crystal, symmetry, case, functional, result
tetragonal silver tantalate, -, -, HSEsol, theoretical VBM–CBM gap 3.12 eV
cubic Ba2SrSeO6, Fm-3m, "P replacing O, 1 in 24", r2SCAN, total spin moment per cell 1 μ_B; max. atomic spin moment m_s 0.350 μ_B